Computed values

monoclinic ordered In$_{0.5}$Ga$_{0.25}$Al$_{0.25}$P$_{0.75}$Sb$_{0.25}$ (Cm, #8), +1% (001) biaxial strain / PBEsol / E$_{strain}$: 1.428 meV per atom / direction-averaged in-plane stress σ$_{ip}$ (positive for tension): 0.916 GPa
cubic ScFe (Pm$\bar{3}$m, #221) / PBEsol / magnetic moment: 0.39 μB/atom
tetragonal Li$_3$Au$_4$Zn (P4/mmm, #123) / r²SCAN / D(E) averaged from about 0.2 eV below to about 0.2 eV above E$_F$: 0.246 states/eV per atom
rhombohedral KAlC$_2$O$_6$ (R$\bar{3}$, #148) / AM05 (remark: doubtful: it includes the strain energy of another functional's geometry) / formation energy from the elements: -1.93 eV/atom
orthorhombic ordered MgAl$_{1.5}$In$_{1.5}$ (C222, #21) / r²SCAN / average bond length from Al to its 12 closest atoms: 3.077 Å
cubic Ni$_6$In$_2$N (Fm$\bar{3}$m, #225) / r²SCAN / bulk elastic modulus: 177 GPa
orthorhombic Ti$_3$Mo$_2$WGe$_2$Si (Amm2, #38) / PBEsol / formation energy from the elements: -0.53 eV/atom
orthorhombic Rh$_2$Ni$_2$Mg$_3$In (Fmmm, #69) / r²SCAN+rVV10 / D(E) averaged from about 0.2 eV below to about 0.2 eV above E$_F$: 0.218 states/eV per atom
rhombohedral AcTlSe$_2$ (R$\bar{3}$m, #166) / r²SCAN / directionally averaged hole effective mass (harmonic mean): 0.352 mₑ
rhombohedral NaIrSSe (R3m, #160) / PBE0 / calculated band-gap energy: 1.97 eV
cubic ordered Sn$_{0.25}$Ge$_{0.75}$Te (Pm$\bar{3}$m, #221) / r²SCAN / volume: 28.1 A^3/atom
SrRhO6I (P312) / PBEsol / directionally averaged hole effective mass (harmonic mean): 2.671 mₑ / Hill shear modulus: 45.86 GPa / E$_{Hill}$: 119.6 GPa / stiffness matrix element C11: 216.3 GPa / stiffness matrix element C12: 111.5 GPa
triclinic MnCr$_2$Te$_4$ (P$\bar{1}$, #2) / LDA (remark: doubtful: it includes the strain energy of another functional's geometry) / formation energy from the elements: -0.07 eV/atom
trigonal Mo$_2$CrS$_2$Se$_4$ (P3m1, #156), -3% biaxial strain in (0001), no Poisson relaxation / LDA (remark: not the ground state; doubtful) / E$_{strain}$: 27.87 meV per atom / direction-averaged in-plane stress σ$_{ip}$ (positive for tension): -8.563 GPa
tetragonal MnMg$_3$Se$_4$ (P$\bar{4}$2m, #111) / PBEsol / CBM effective mass: 0.47 mₑ
MgZr2Ti (P4/mmm) / PBEsol / formation energy from the elements: 0.00 eV/atom